Computed values

Task: estimate the DFT-PBE result for LiInO2 [Cmmm].
Answer: theoretical E$_g$^dir 1.401 eV

Task: estimate the rev-vdW-DF2 result for Pb$_4$SSe$_2$Te [#25] ((001)-plane biaxial strain: -4.5%).
Answer: V/N 29.8 A^3/atom

Task: estimate the DFT-PBEsol result for Nb$_2$CN [#166].
Answer: cell parameter a 3.128 Å, unit-cell edge length c 15.33 Å, mass density 8.122 g cm⁻³, mean NN distance 2.188 Å, distance from carbon to the closest atom in its first coordination shell 2.162 Å and longest center-to-vertex distance in the C coordination polyhedron 2.162 Å

Task: estimate the DFT-PBEsol result for titanium dioxide [#227] (biaxially strained by +2.4% in the (001) plane, cell otherwise fixed).
Answer: static dielectric constant ε$_0$ 8.4
Measurements on unstrained TiO2 (rutile, P42/mnm) find a static permittivity of 104 (ceramic, at microwave frequency).

Q: What does PBE+U give for Ni$_3$Li$_4$TeO$_8$ [#166]?
A: The V/N is 9.5 A^3/atom.

Task: estimate the revPBE result for GaCa$_4$LiAs$_4$ [#8] (remark: doubtful: it includes the strain energy of another functional's geometry).
Answer: heat of formation -0.98 eV atom⁻¹

Task: estimate the rev-vdW-DF2 result for TaNbN$_2$ [#164].
Answer: density of states N(E) averaged over approximately E$_F$ ± 0.2 eV 0.271 states/eV per atom and average Fermi velocity 4.343 10⁵ m/s

Q: What does PW91 give for TaNaS$_3$ [#38] (remark: doubtful: it includes the strain energy of another functional's geometry)?
A: The heat of formation is -0.89 eV atom⁻¹.

Task: estimate the DFT-PBEsol result for ZnMg$_3$Se$_4$ [#156] (keeping the Cd$_3$ZnSe$_4$ lattice).
Answer: mean NN distance 2.566 Å and ⟨d⟩ from the Mg site to its 4 NNs 2.608 Å

Q: What does DFT-PBEsol give for Zn$_4$YLiGe$_4$ [#99]?
A: The density of states N(E) averaged over approximately E$_F$ ± 0.2 eV is 0.206 states/eV per atom.

Q: What does DFT-PBE give for BiLiCl$_6$ [#148] (-1% axial strain in the [0001] direction)?
A: The V/N is 27.1 A^3/atom.

Task: estimate the DFT-PBE result for Fe3Co3Ni4 [P4mm] (+2% uniaxial strain along [001]).
Answer: cell parameter a 2.479 Å, unit-cell edge length c 18.25 Å, mass density 8.574 g cm⁻³, mean NN distance 2.477 Å, distance from iron to the closest atom in its first coordination shell 2.479 Å and longest center-to-vertex distance in the Fe coordination polyhedron 2.565 Å

Task: estimate the MS2 result for NbWS$_4$ [#187] (remark: doubtful: it includes the strain energy of another functional's geometry).
Answer: heat of formation -0.95 eV atom⁻¹

Task: estimate the SCAN result for B2 PdAl [#221].
Answer: V/N 13.9 A^3/atom

Task: estimate the DFT-PBEsol result for CrMnAs2 [Pnnm].
Answer: heat of formation -0.19 eV atom⁻¹

Q: What does PBE+U give for ZnNiCoF$_6$ [#102]?
A: The V/N is 11.9 A^3/atom.